Calculated properties

Cu segregated at the Σ5 (310)[001] symmetric tilt grain boundary in bcc Mo, X_Mo substitutional at the GB, distance to GB plane 2.1 Å, one X atom per 0.78 nm² by r2SCAN (remark: this method missed its lab check) -> impurity segregation energy with respect to the substitutional position in bulk Mo (negative = attractive) -0.34 eV
Ni at the coincidence interface of Mo(001) with TiN(001), substituting on the most compressed Mo site, one solute atom per 0.79 nm², matched at 8:9 surface cells, rotated by 45°, TiN strained by -0.7% and -0.7% by r2SCAN (remark: not checked against measurements; an idealized interface, with no sites tried inside the TiN) -> impurity segregation energy with respect to the substitutional position in bulk Mo (negative = attractive) -1.25 eV